Calculated properties

* MoBr4 + SiH3N(CH3)2 → Mo(N(CH3)2)Br3 + SiH3Br (ligand exchange, gas phase): ωB97X-D3(BJ) length of the newly formed Mo–N bond in the first product 1.85 angstrom, MBO(Mo–N) for the new bond in the first product 1.22, Hirshfeld partial charge on the Mo atom of the first product 0.53 e, length of the newly formed Si–Br bond in the second product 2.21 angstrom, MBO of the newly formed Si–Br bond in product 2 1.13, Hirshfeld charge of the silicon atom in the second product 0.31 e